compound & space group & case & theory & remark & result \\
\hline
Cr8 V1 & I4/mmm, tetragonal & (100) slab, 8.5 Å film & DFT (PBEsol) & doubtful: a missing or small moment may come from starting with too little spin, or none & D(E) averaged from about 0.2 eV below to about 0.2 eV above EF 1.071 states/eV per atom \\
CaCo2SiP & I4mm & (100) surface, 7.6 Å film & v2-sregTM & - & D(E) averaged from about 0.2 eV below to about 0.2 eV above EF 0.765 states/eV per atom \\
Co3 Fe3 Ni2 Pt2 & P4mm, tetragonal & (110) slab, 3.9 Å film & r2SCAN meta-GGA & - & magnetic moment per atom 1.74 μB/atom \\
Al4 Ni2 Rh1 & I4/mmm, tetragonal & - & DFT (PBEsol) & - & D(E) averaged from about 0.4 eV below to about 0.4 eV above EF 0.807 states/eV per atom \\
B2 Fe2 N3 Y3 & I4/mmm, tetragonal & (100) slab, 6.8 Å film & vdW-DF2 & - & D(E) averaged from about 0.2 eV below to about 0.2 eV above EF 0.512 states/eV per atom; spin polarisation near the Fermi level -28.20 %; max. atomic spin moment ms 1.915 μ_B \\
Sc4GeTe4 & C2/m & - & MVS & - & D(E) averaged from about 0.2 eV below to about 0.2 eV above EF 0.053 states/eV per atom \\
Ga1 Pd1 Ru2 Sc4 & R-3m, rhombohedral & (11-20) slab, 4.5 Å film & HSE06 hybrid DFT & - & theoretical band gap Eg 0.00 eV \\
B1 Hf2 Te1 & R-3m, rhombohedral & - & HSE06 hybrid DFT & - & D(E) averaged from about 0.4 eV below to about 0.4 eV above EF 0.318 states/eV per atom \\
Au1 Cu1 In4 & I422, tetragonal & - & HSE06 hybrid DFT & - & theoretical band gap Eg 0.00 eV \\
B1 C1 Na1 & P63/mmc, hexagonal & (11-20) slab, 5.6 Å film & optB88-vdW & doubtful: it includes the strain energy of another functional's geometry & surface energy σ 1.73 J/m2 \\
Al12 Nb2 Ti1 W1 & Cmm2, orthorhombic & neutral V_Nb center (site 1 of 2), 48-atom cell, from the pure elements & r2SCAN meta-GGA & - & ΔEf 2.81 eV \\
CaSnO3 & R-3 & Cu substituting for Sn, 1 in 6 & DFT (PBEsol) & - & net spin magnetization integrated over the cell 1 μ_B; max. atomic spin moment ms 0.389 μ_B \\